Compound	Space group	Functional	Density of electronic states g(E) within roughly 0.2 eV on either side of the Fermi level [states/eV per atom]
tetragonal Ti2Ru3IrAl2	P4/mmm, no. 123	HSE12s+SOC	0.218